Q: What does rev-vdW-DF2 give for the surface reaction WO((CH$_3$)$_3$CN)(ads) → WO(ads) + (CH$_3$)$_3$CN(ads) on W(110) (remark: an earlier saddle may be higher)?
A: The breaking W-C bond distance at the TS is 2.83 Å, the magnitude of the TS imaginary frequency with the slab atoms held fixed is 35 cm⁻¹, the net Bader charge of the adsorbate at the transition state is -1.43 e and the zero-point energy contribution to the forward activation barrier is -0.02 eV.